Computed values

Q: What does vdW-DF2 give for a neutral N monovacancy (next to 1 Mo and 5 W) in ordered W0.75Mo0.25N (Pmn21) (periodic cell with 32 atoms)?
A: The D(E) averaged from about 0.4 eV below to about 0.4 eV above E_F is 0.470 states/eV per atom.

Task: estimate the MACE-MPA-0 (machine-learned potential) result for a neutral Mg vacancy in CsLiMgS2 (C2/m) (30-atom cell, from the pure elements).
Answer: E_f 4.40 eV

Q: What does r²SCAN+SOC give for ordered Ta0.5Nb0.5Mo6 (R-3)?
A: The computed VBM–CBM gap is 0.00 eV.

Task: estimate the WC result for Ba2H2BrCl3 (Pm) (remark: doubtful: it includes the strain energy of another functional's geometry).
Answer: enthalpy of formation -1.91 eV atom⁻¹

Task: estimate the rev-vdW-DF2 result for ordered Sn0.5Ge0.5Bi2Te4 (Cm).
Answer: volume 33.4 Å³ per atom

Task: estimate the HSE12s result for a (110) slab of FeRh2In (Fm-3m) (slab thickness = 6.5 Å) (remark: doubtful: it includes the strain energy of another functional's geometry).
Answer: surface energy σ 1.72 J m⁻²

Q: What does HSE12 give for a neutral Sc monovacancy (14-fold site) in Sc3Se (P1) (periodic cell with 32 atoms)?
A: The D(E) averaged from about 0.4 eV below to about 0.4 eV above E_F is 0.671 states/eV per atom.

Task: estimate the HSE06 result for a substitutional In impurity at the Ti site (site 1 of 2) in NbTi3O8 (C2/m) (1/12 substitution) (remark: doubtful: the cells may differ in a second way, such as a distortion that only some of them made, so their differences needn't come from the stated change).
Answer: D(E) averaged from about 0.4 eV below to about 0.4 eV above E_F 0.233 states/eV per atom

Q: What does SevenNet-l3i5 (machine-learned potential) give for HfTiCr6C4N4 (P-1)?
A: The volume is 9.5 Å³ per atom.

Q: What does rev-vdW-DF2 give for BaIrRh2In4 (C2/m)?
A: The D(E) averaged from about 0.4 eV below to about 0.4 eV above E_F is 0.549 states/eV per atom.

Task: estimate the r²SCAN result for Hf substituting for Y (6-fold site) in Y5In3 (C2/c) (1 in 20).
Answer: unit cell dimension a 13.61 Å, lattice parameter b 12.20 Å, unit cell dimension c 6.021 Å, average distance from the dopant site to its 6 nearest neighbors 3.038 Å and volume change per atom -1.350 %

Task: estimate the PBEsol result for ordered Cd0.5Zn0.5SiAs2 (I-4).
Answer: bulk elastic modulus 71 GPa

Task: estimate the r²SCAN result for a substitutional S impurity at the B site in YIr4B4 (P42/n) (1/16 substitution).
Answer: unit cell dimension a 7.587 Å, unit cell dimension c 4.020 Å, mean separation between the doped site and its nearest neighbour (NN) 2.306 Å and volume change per atom 1.020 %

Q: What does HSE06 give for chromium(III) oxychloride (CrOCl) (Pmmn)?
A: The computed VBM–CBM gap is 3.21 eV.
Experimentally, it has a band gap of 2.8 eV.

Task: estimate the r²SCAN result for a substitutional Re impurity at the Al site (6-fold site) in Cu2Al3 (P-3m1) (1/18 substitution).
Answer: D(E) averaged from about 0.4 eV below to about 0.4 eV above E_F 0.307 states/eV per atom

Task: estimate the MACE-MPA-0 (machine-learned potential) result for the (001) surface of Ta2WC3 (I4/mmm) (19.8 Å film).
Answer: surface energy σ 1.86 J m⁻²